Calculated properties

[a fit to the RPA's screening (on r2SCAN's bands)] beryllium dichloride (BeCl2) (I-43m, No. 217): inverse range of the dielectric screening = 1.23 Å⁻¹
[a fit to the RPA's screening (on r2SCAN's bands)] BPO4 (P-43n): inverse range of the dielectric screening = 1.37 Å⁻¹
[a fit to the RPA's screening (on r2SCAN's bands)] Ba3In2P4 (Pnnm, No. 58): inverse range of the dielectric screening = 1.17 Å⁻¹
[a fit to the RPA's screening (on r2SCAN's bands)] MgZn2S3 (Imm2, No. 44): inverse range of the dielectric screening = 1.25 Å⁻¹
[a fit to the RPA's screening (on r2SCAN's bands)] Li2BeH4 (I-42d): inverse range of the dielectric screening = 1.18 Å⁻¹
[a fit to the RPA's screening (on r2SCAN's bands)] CsBiS2 (P63/mmc): inverse range of the dielectric screening = 1.19 Å⁻¹
[a fit to the RPA's screening (on r2SCAN's bands)] Hg2TeBr6 (P1, No. 1): inverse range of the dielectric screening = 1.17 Å⁻¹
[a fit to the RPA's screening (on r2SCAN's bands)] Cs2KBiBr6 (I4/m, No. 87): inverse range of the dielectric screening = 1.14 Å⁻¹
[a fit to the RPA's screening (on r2SCAN's bands)] Mg2PbP2 (P-3m1): inverse range of the dielectric screening = 1.17 Å⁻¹
[a fit to the RPA's screening (on r2SCAN's bands)] Li7Si2O6(AsO4) (Cm, No. 8): inverse range of the dielectric screening = 1.39 Å⁻¹
[a fit to the RPA's screening (on r2SCAN's bands)] SrMgC4 (P42/nnm): inverse range of the dielectric screening = 1.22 Å⁻¹
[a fit to the RPA's screening (on r2SCAN's bands)] rhombohedral yttrium oxide chloride: inverse range of the dielectric screening = 1.36 Å⁻¹
[a fit to the RPA's screening (on r2SCAN's bands)] CaAlSiH (P3m1): inverse range of the dielectric screening = 1.20 Å⁻¹
[a fit to the RPA's screening (on r2SCAN's bands)] Tl(PF6)Ar2 (Fm-3m, No. 225): inverse range of the dielectric screening = 1.35 Å⁻¹
[a fit to the RPA's screening (on r2SCAN's bands)] wurtzite ZnO (P63mc): inverse range of the dielectric screening = 1.39 Å⁻¹
[a fit to the RPA's screening (on r2SCAN's bands)] CaLu2O4 (Fd-3m, No. 227): inverse range of the dielectric screening = 1.40 Å⁻¹
[a fit to the RPA's screening (on r2SCAN's bands)] thallous hexafluorophosphate (TlPF6) (Pa-3, No. 205): inverse range of the dielectric screening = 1.36 Å⁻¹
[a fit to the RPA's screening (on r2SCAN's bands)] Rb2NaAsBr6 (Fm-3m, No. 225): inverse range of the dielectric screening = 1.15 Å⁻¹
[a fit to the RPA's screening (on r2SCAN's bands)] CsCl-type caesium iodide: inverse range of the dielectric screening = 1.16 Å⁻¹
[a fit to the RPA's screening (on r2SCAN's bands)] K4BeSb2 (R-3m): inverse range of the dielectric screening = 1.02 Å⁻¹
[a fit to the RPA's screening (on r2SCAN's bands)] defect chalcopyrite HgGa2S4 (I-4): inverse range of the dielectric screening = 1.24 Å⁻¹
[a fit to the RPA's screening (on r2SCAN's bands)] elpasolite Rb2NaAlF6 (Fm-3m, No. 225): inverse range of the dielectric screening = 1.48 Å⁻¹
[a fit to the RPA's screening (on r2SCAN's bands)] TlLaO2 (R-3m): inverse range of the dielectric screening = 1.28 Å⁻¹
[a fit to the RPA's screening (on r2SCAN's bands)] La(SeO4)Br (C2/m): inverse range of the dielectric screening = 1.30 Å⁻¹